Calculated properties

Formula, Space group, Method, Result
As1 Ru1 Ta1, F-43m, r2SCAN meta-GGA, "electrons per atom (filled shells, Ta 5d) 3.8; band centre from the valence band top (filled shells, Ta 5d) -2.35 eV; electrons per atom (filled shells, Ru 4d) 7.4; band centre from the valence band top (filled shells, Ru 4d) -2.64 eV; electrons per atom (filled shells, As 4s) 1.5; band centre from the valence band top (filled shells, As 4s) -11.82 eV"
KUTaS6, P312, r2SCAN+rVV10, "electrons per atom (filled shells, K 3p) 6.0; band centre from the valence band top (filled shells, K 3p) -12.64 eV; electrons per atom (filled shells, U 6d) 2.9; electrons per atom (filled shells, U 5f) 2.8; band centre from the valence band top (filled shells, U 5f) -1.09 eV; electrons per atom (filled shells, Ta 5d) 3.5"
Mn2 Yb1, Ama2, r2SCAN meta-GGA, "electrons per atom (filled shells, Yb 5d) 2.3; band centre from the Fermi level (filled shells, Yb 5d) -2.06 eV; electrons per atom (filled shells, Yb 4f) 13.7; band centre from the Fermi level (filled shells, Yb 4f) -0.43 eV; electrons per atom (filled shells, Mn 3d) 5.5; band centre from the Fermi level (filled shells, Mn 3d) -3.43 eV"
Ba3 Gd2 Ir1 O9, P-3m1, r2SCAN meta-GGA, "electrons per atom (filled shells, Ir 5d) 6.0; band centre from the valence band top (filled shells, Ir 5d) -4.98 eV; electrons per atom (filled shells, O 2p) 5.0; band centre from the valence band top (filled shells, O 2p) -2.11 eV"
La3 Rh4 Si4, Immm, r2SCAN meta-GGA, "electrons per atom (filled shells, La 5d) 2.1; band centre from the Fermi level (filled shells, La 5d) -2.70 eV; electrons per atom (filled shells, La 4f) 0.2; band centre from the Fermi level (filled shells, La 4f) -1.88 eV; electrons per atom (filled shells, Rh 4d) 8.4; band centre from the Fermi level (filled shells, Rh 4d) -2.90 eV"
Br6 Li1 Rb2 Rh1, P-3m1, r2SCAN+rVV10, "electrons per atom (filled shells, Rb 4p) 6.0; band centre from the valence band top (filled shells, Rb 4p) -9.84 eV; electrons per atom (filled shells, Rh 4d) 7.8; band centre from the valence band top (filled shells, Rh 4d) -1.93 eV; electrons per atom (filled shells, Br 4p) 5.5; band centre from the valence band top (filled shells, Br 4p) -2.06 eV"
Cr1 F6 Mn1 Sb1, C2/c, r2SCAN+U, "electrons per atom (filled shells, Mn 3d) 5.1; band centre from the valence band top (filled shells, Mn 3d) -3.39 eV; electrons per atom (filled shells, Cr 3d) 4.3; band centre from the valence band top (filled shells, Cr 3d) -1.49 eV; electrons per atom (filled shells, Sb 5s) 1.9; band centre from the valence band top (filled shells, Sb 5s) -7.87 eV"
Al1 Pt1 Sc1 Zn1, F-43m, r2SCAN meta-GGA, "electrons per atom (filled shells, Sc 3d) 2.2; band centre from the Fermi level (filled shells, Sc 3d) -2.44 eV; electrons per atom (filled shells, Pt 5d) 9.0; band centre from the Fermi level (filled shells, Pt 5d) -3.84 eV; electrons per atom (filled shells, Zn 3d) 9.9; band centre from the Fermi level (filled shells, Zn 3d) -7.84 eV"